| crystal | space group | system | method | remark | result |
|---|---|---|---|---|---|
| La₂Ni₂Sn | Immm | - | r²SCAN | - | ρ 7.667 g/cm^3; nearest-neighbor distance averaged over all atoms 2.760 Å; lattice parameter a 4.449 Å; b lattice parameter 5.775 Å; lattice parameter c 8.664 Å; average nearest-neighbor distance at the 10-coordinate Ni site 2.981 Å |
| Zn₃V₂O₈ | P1̄ | at 10 gigapascals | Hartree-Fock | - | softest optical mode frequency at q = 0 (negative if unstable) 33.63 cm-1 |
| Sr2BeSb2 | Cmc21 | - | revTPSS | doubtful: it includes the strain energy of another functional's geometry | E_form -0.73 eV atom⁻¹ |
| Mg₂CdCuS₄ | R3m | - | PET-MAD-S 1.6 (machine-learned potential) | - | E_form -1.01 eV atom⁻¹ |
| NbPtAl₂ | P4/mmm | - | r²SCAN | - | softest optical mode frequency at q = 0 (negative if unstable) 98.06 cm-1 |
| Ti3Ir2Pt | P4/mmm | - | PET-OMAD-S (machine-learned potential) | without LO-TO splitting | top zone-centre optical mode 296 cm-1 |
| Nb₂CuCS₂ | P3m1 | at 10 gigapascals | r²SCAN | - | dilatation ΔV/V -5.271 % |
| LaLuCu₂O₂Se₂ | P4mm | - | r²SCAN | - | static dielectric constant ε0 21.0 |